Formula  Space group  System  Functional  Remark  Result
Sc₄SnBiN₂  P6̄m2, hexagonal  neutral Sc-on-Bi antisite defect (Sc_{Bi}), 32-atom supercell, referenced to the pure elements  r2SCAN  -  defect formation energy 0.7 eV
(112̄0)-oriented SrAuP surface  P6̄m2, hexagonal  film thickness 4.3 Å  HSE06  doubtful: it includes the strain energy of another functional's geometry  surface energy 0.8 J/m2
(001)-oriented Ta₄NbGe₃ surface  I4/mcm, tetragonal  film thickness 11.4 Å  HSE06  -  computed band gap 0.0 eV
CaScAu₄Al₂  R3̄m, rhombohedral  neutral Au vacancy defect (Vac_{Au}) (10-fold site), 32-atom supercell, referenced to the pure elements  PBEsol  -  defect formation energy 0.9 eV